* the reaction Ru(cymene)(chd)* → Ru(cyclo[C(CH(CH3)2)CHCHC(CH2)CHCH])(chd)* + H* on Ru(0001), chd: 1,3-cyclohexadiene, cymene: p-cymene: rev-vdW-DF2 (remark: this method missed its lab check) E_a from the adsorbed reactant 0.35 eV, transition-state energy relative to the gas-phase reactant -1.49 eV
* RuH2(PF3)4(a) → RuH(PF3)4(a) + H(a) on the (110) face of CsCl-prototype RuSi terminated by both Ru and Si: r2SCAN+rVV10//rev-vdW-DF2 (remark: the same calculation in rev-vdW-DF2 missed its lab check) E_a from the adsorbed reactant 0.26 eV, transition-state energy relative to the gas-phase reactant -0.89 eV
* CH2CHC(ads) → CHCHC(ads) + H(ads) on TiN(100) with mixed N/Ti termination: optB88-vdW//rev-vdW-DF2 (remark: the same calculation in rev-vdW-DF2 missed its lab check) E_a from the adsorbed reactant 1.31 eV
* SiCl3I(ads) → SiCl2I(ads) + Cl(ads) on Si-terminated tetragonal MoSi2(112): rev-vdW-DF2 (remark: this method missed its lab check) E_a from the adsorbed reactant 0.61 eV, transition-state energy relative to the gas-phase reactant 0.08 eV
* elementary step Mo(PF)F2* + * → MoF2* + PF* on Mo(110): r2SCAN+rVV10//rev-vdW-DF2 (remark: the same calculation in rev-vdW-DF2 missed its lab check) E_a from the adsorbed reactant 0.40 eV
* reaction Ir(Cp)* → Ir(cyclo[CCHCHCHCH])* + H* on Ir(211): r2SCAN+rVV10//rev-vdW-DF2 (remark: the same calculation in rev-vdW-DF2 missed its lab check) E_a from the adsorbed reactant 0.63 eV
* the reaction CHC* → C2* + H* on Ni(111): r2SCAN+rVV10//rev-vdW-DF2 (remark: the same calculation in rev-vdW-DF2 missed its lab check) E_a from the adsorbed reactant 1.28 eV
* the reaction PtO2* → PtO* + O* on Pt(111): RPBE//rev-vdW-DF2 E_a from the adsorbed reactant 1.16 eV, transition-state energy relative to the gas-phase reactant -0.60 eV
* reaction cod* → cyclo[CH2CH2CHCHCH2CHCHCH]* + H* on Al-terminated θ-CuAl2(001), cod: 1,5-cyclooctadiene: optB88-vdW//rev-vdW-DF2 (remark: the same calculation in rev-vdW-DF2 missed its lab check) E_a from the adsorbed reactant 1.14 eV, transition-state energy relative to the gas-phase reactant -0.23 eV
* CHCHCHCC(a) → CHCHCH(a) + C2(a), NiSi(111), Ni/Si termination: optB88-vdW//rev-vdW-DF2 (remark: the same calculation in rev-vdW-DF2 missed its lab check) E_a from the adsorbed reactant 1.54 eV
* splitting of surface-bound MoO(NH2)Cl4 into surface-bound MoO(NH2)Cl3 and one chlorine adatom on the (001) face of beta-Mo2N terminated by molybdenum and nitrogen: rev-vdW-DF2 (remark: this method missed its lab check) E_a from the adsorbed reactant 0.07 eV
* TiSi2(111) surface reaction SiH4* → SiH3* + H* (C54 structure, Si-terminated slab, 17.6 at./nm² of preadsorbed Ti), in-plane cell area 1.36 nm²: rev-vdW-DF2 (remark: this method missed its lab check on clean surfaces' barriers; an adsorbed state may be short-lived; it may split as it lands; the program warned about an electronic state; the saddle is mainly another motion than the bond's breaking) E_a from the adsorbed reactant 0.02 eV
* the reaction CHNH2* → CHNH* + H* on Si-terminated HfSi(210) (axes b < c < a): optB88-vdW//rev-vdW-DF2 (remark: the same calculation in rev-vdW-DF2 missed its lab check) E_a from the adsorbed reactant 1.42 eV
* reaction cyclo[C(CH3)CH2CH2CHCH]* → MeCpH* + H* on Rh(111), MeCpH: 1-methylcyclopentadiene: rev-vdW-DF2 (remark: this method missed its lab check; the saddle is mainly another motion than the bond's breaking) E_a from the adsorbed reactant 0.37 eV
* *CoH → *Co + *H on the mixed Co/Si-terminated CoSi(100) surface: rev-vdW-DF2 (remark: this method missed its lab check; the top lies below the separated reactants or products) E_a from the adsorbed reactant 0.36 eV
* bond scission of adsorbed Al(CH3)3Cl that gives Al(CH3)2Cl* and CH3* on the Al-terminated (110) surface of Al3Ti: r2SCAN+rVV10//rev-vdW-DF2 (remark: the same calculation in rev-vdW-DF2 missed its lab check) E_a from the adsorbed reactant 0.34 eV
* the reaction SiHCl3* → SiCl3* + H* on Si-terminated IrSi(011) (axes b < a < c): optB88-vdW//rev-vdW-DF2 (remark: the same calculation in rev-vdW-DF2 missed its lab check) E_a from the adsorbed reactant 0.09 eV, transition-state energy relative to the gas-phase reactant -0.46 eV
* CH4(ads) → CH3(ads) + H(ads) on Si-terminated NbSi2(10-12): rev-vdW-DF2 (remark: this method missed its lab check; the surface itself rearranges) E_a from the adsorbed reactant 1.11 eV, transition-state energy relative to the gas-phase reactant 0.97 eV
* reaction star-C4* → CCC* + C* on Ni-terminated δ-Ni2Si(100) (axes b < a < c), star-C4: three bare carbon atoms around a fourth: r2SCAN+rVV10//rev-vdW-DF2 (remark: the same calculation in rev-vdW-DF2 missed its lab check; the surface itself rearranges) E_a from the adsorbed reactant 0.73 eV
* CH2C(ads) → CH2(ads) + C(ads) on Si-terminated NiSi2(111): r2SCAN+rVV10//rev-vdW-DF2 (remark: the same calculation in rev-vdW-DF2 missed its lab check; the surface itself rearranges; a much lower path may exist) E_a from the adsorbed reactant 2.66 eV
* loss of one O atom from adsorbed CH3C(O)N to the Cu(111) surface, leaving CH3CN* and O*: RPBE//rev-vdW-DF2 E_a from the adsorbed reactant 1.13 eV
* Al(CH3)Br2(a) → AlBr2(a) + CH3(a), Al3Sc(111), Al/Sc termination: r2SCAN+rVV10//rev-vdW-DF2 (remark: the same calculation in rev-vdW-DF2 missed its lab check) E_a from the adsorbed reactant 0.85 eV, transition-state energy relative to the gas-phase reactant -1.12 eV
* the reaction SiClOC(CH3)(CHC(CH3)(O))* → SiOC(CH3)(CHC(CH3)(O))* + Cl* on Si-terminated CoSi2(111): RPBE//rev-vdW-DF2 E_a from the adsorbed reactant 1.16 eV
* C2H4* → 2 CH2* on Al/Rh-terminated RhAl(110): r2SCAN+rVV10//rev-vdW-DF2 (remark: the same calculation in rev-vdW-DF2 missed its lab check) E_a from the adsorbed reactant 1.95 eV, transition-state energy relative to the gas-phase reactant 0.68 eV
* CH2CNCH(ads) → CH2CNC(ads) + H(ads) on Al-terminated RuAl(100): r2SCAN+rVV10//rev-vdW-DF2 (remark: the same calculation in rev-vdW-DF2 missed its lab check; the program warned about an electronic state; the barrier may be far too high, as the path may not begin at the reactant's lowest pose) E_a from the adsorbed reactant 1.50 eV
* CH3NH* decomposition to CH3* + NH* on an Al-terminated γ-TiAl(110) slab: RPBE//rev-vdW-DF2 E_a from the adsorbed reactant 1.82 eV
* reaction Co(iPr-dad)2* → Co(iPr-dad)* + iPr-dad* on Al/Co-terminated CoAl(110), iPr-dad: 1,4-diisopropyl-1,4-diazabutadiene: r2SCAN+rVV10//rev-vdW-DF2 (remark: the same calculation in rev-vdW-DF2 missed its lab check; the energy of spin polarization is rev-vdW-DF2's; may be off by tenths of an eV, from the treatment of spin; may be too high, as its change with spin is borrowed; DFT didn't follow the whole path; the slab's lower magnetic state isn't used) E_a from the adsorbed reactant 0.96 eV
* SiH3SiH2* → SiH3* + SiH2* on the Si-terminated TiSi(210) surface (b < c < a): optB88-vdW//rev-vdW-DF2 (remark: the same calculation in rev-vdW-DF2 missed its lab check) E_a from the adsorbed reactant 0.84 eV